DFT results

| Formula | Space group | Case | Method | Remark | Result |
|---|---|---|---|---|---|
| wurtzite aluminum nitride | P6₃mc, no. 186 | hafnium replacing aluminum complexed with germanium replacing aluminum, charge -1, spin 1/2, about Cs symmetry, nucleus: N with 4 Al at 1.89 to 1.91 Å, 3.5 Å from the atom with the most spin, mean of 2 alike | HSE06 hybrid DFT | - | principal component of A(¹⁴N) with the smallest absolute value 5.74 MHz; intermediate-magnitude principal value of the ¹⁴N hyperfine tensor 5.80 MHz; ¹⁴N HFC tensor principal value of greatest magnitude 7.39 MHz; core spin-polarisation contribution to the ¹⁴N Fermi contact term -0.34 MHz |
| amorphous CaMgSi2O6 | - | over 5 cells of 110 atoms | r²SCAN+rVV10 | a learned potential made the glass | density 2.78 g/cm³ |
| Pca2₁ HfO₂ with Al on 12.5% and W on 6.25% of the cation sites | - | mechanically free, single Hf₂₆Al₄W₂O₆₄ SQS, monodomain, long axis as 1, polarization as 3, sign of P taken from the fluorite reference | r²SCAN+rVV10 | not checked against measurements | elastic modulus C44 79 GPa; elastic modulus C55 49 GPa; elastic modulus C66 97 GPa |
| reaction Ti(CH3CH(CH2)O)(CH3CH(CH3)O)3* → Ti(CH3CH(CH3)O)3* + CH3CH(CH2)O* on Si/Ti-terminated C54-TiSi2(131) (axes a < b < c) | - | - | rev-vdW-DF2 | this method missed its lab check; the saddle has no imaginary mode on a rigid slab | activation barrier relative to the adsorbed reactant 0.10 eV |
| loss of one H atom from adsorbed CH₃CHCH₂ to the surface, forming CH₃CCH₂* and H*, on Al-terminated Ni₂Al₃(101̄1) | - | - | rev-vdW-DF2 | - | TS C···H distance (bond cleavage) 1.93 angstrom; ν_imag of the transition state (magnitude, slab frozen) 599 cm^-1; net Bader charge on the adsorbate in the activated complex -1.57 e; ΔE_ZPE‡ for the forward reaction -0.18 eV |
| Cu6Sn5 | C2/c | η′-phase structure, axes b < c < a, β = 98°, in shear on (110) along [1-10], other stresses relaxed | RPBE | - | true shear stress τ at γ = 19.2% 4.07 GPa; true shear stress τ at γ = 21% 3.80 GPa |
| quartz (silicon dioxide) | P3₂21, no. 154 | vacant silicon site complexed with zirconium replacing silicon, total magnetization (μB): 1 for q = +1, 0 for q = 0 | HISS | such values missed their lab check | Franck–Condon energy EFC in final charge state +1, from the ground-state geometry of initial charge state 0 1.77 eV; dimensionless Huang–Rhys coupling constant S for the defect relaxing in charge state +1 from its charge 0 geometry 66; energy of the effective phonon mode at charge +1, 1D configuration coordinate for the +1/0 transition 23 meV; Franck–Condon energy EFC in final charge state 0, from the ground-state geometry of initial charge state +1 2.08 eV; dimensionless Huang–Rhys coupling constant S for the defect relaxing in charge state 0 from its charge +1 geometry 56; energy of the effective phonon mode at charge 0, 1D configuration coordinate for the +1/0 transition 33 meV |
| rock-salt magnesia | - | titanium replacing magnesium complexed with lithium replacing magnesium, charge +1, atom: Ti with 6 O at 1.93 to 2.06 Å, part of the defect | HSE06 ΔSCF on r²SCAN geometries | such values missed their lab check, which had only other elements | Ti 2p BE shift referenced to the titanium-on-magnesium defect with charge +2 -0.50 eV |